First-principles data

Compound & Space group & Case & Functional & Remark & Result \\
\hline
RhPt$_2$Ni$_2$Al$_5$ & P4/mmm & (110) surface, t$_{film}$ = 6.2 Å & HSE06 & - & density of states within about 0.2 eV of the Fermi level 0.300 states/eV per atom \\
Ca$_2$YAu$_3$ & Cmmm & neutral antisite gold on the yttrium sublattice, 24-site supercell, all Δμ = 0 relative to the elemental phases & vdW-DF2 & doubtful: it includes the strain energy of another functional's geometry & formation energy 0.6 eV \\
Ta7NbC4 & P3m1 & neutral Ta vacancy (site 2 of 7), 48-atom cell, from the pure elements & HSE06 & doubtful: it includes the strain energy of another functional's geometry & formation energy 5.9 eV \\
Nb$_4$Ru$_5$Zn & P4/mmm & (110) surface, t$_{film}$ = 4.4 Å & vdW-DF2 & doubtful: it includes the strain energy of another functional's geometry & surface energy 1.5 J/m2 \\
Zr$_4$TiZn & P4/mmm & (110) surface, t$_{film}$ = 8.7 Å & r²SCAN & - & work function 3.8 eV \\
chalcopyrite CdGeAs$_2$ & - & bismuth substituting for germanium, 1 out of 10 & vdW-DF3-opt1 & doubtful: it includes the strain energy of another functional's geometry & substitution energy 1.1 eV \\
H$_2$V$_2$O$_5$ & C2/m & (100) surface, t$_{film}$ = 17.9 Å & MACE-MPA-0 (machine-learned potential) & - & surface energy 0.5 J/m2 \\
MgCo$_4$Sn$_6$ & I$\bar{4}$2m & (001) surface, t$_{film}$ = 4.7 Å & SevenNet-l3i5 (machine-learned potential) & - & surface energy 0.7 J/m2 \\